Compound, Symmetry, Case, experimental value, Theory, Result
ScNbB2, Amm2, -, -, r2SCAN meta-GGA, density ρ 5.404 g/cc; mean NN distance 2.144 Å; a-axis lattice constant 3.150 Å; b 3.411 Å; cell parameter along the c axis 9.121 Å; avg. NN distance at the Nb site (6 neighbors) 2.409 Å
Sr4Sb2O, I4mm, -, -, r2SCAN meta-GGA, elastic tensor component C13 25.19 GPa; elastic tensor component C33 54.69 GPa; elastic tensor component C44 27.15 GPa; Poisson's ratio (Hill) 0.223; aggregate compressional wave velocity V_P 4.105 km s⁻¹; polycrystalline shear wave velocity 2.452 km s⁻¹
Ti2Pt2GeSi, R3m, -, -, evGW0@r²SCAN, theoretical minimum direct band gap 1.958 eV
Y3PTe2, P-3m1, -, -, PBEsol+SOC, D(E) averaged from about 0.2 eV below to about 0.2 eV above E_F 0.471 states/eV per atom
KHF2, R-3m, -, "KHF2 (α, I4/mcm): formation enthalpy -931.23 kJ/mol (single crystal, 298.15 K, decomposition calorimetry)", RPA@r²SCAN, formation energy per atom -2.36 eV per atom
CsAgTe, P-6m2, -, -, DFT-LDA, bulk modulus B 34 GPa
K2TeBr4I2, I4/m, -, -, DFT (PBEsol), elastic tensor component C13 9.94 GPa; elastic tensor component C33 23.89 GPa; elastic tensor component C44 6.34 GPa; Poisson's ratio (Hill) 0.298; aggregate compressional wave velocity V_P 2.137 km s⁻¹; polycrystalline shear wave velocity 1.146 km s⁻¹
Cu2ZnSnS4, I-4, +3.6% equibiaxial strain in (001), "unstrained Cu2ZnSnS4 (kesterite, I-4): a = 5.434, c = 10.856 Å (single crystal, single-crystal XRD), density 4.56 g/cm³", r2SCAN meta-GGA, a-axis lattice constant 5.609 Å; cell parameter along the c axis 10.33 Å; density ρ 4.490 g/cc; mean NN distance 2.346 Å; minimum first-shell distance around Sn 2.454 Å; longest center-to-vertex distance in the Sn coordination polyhedron 2.454 Å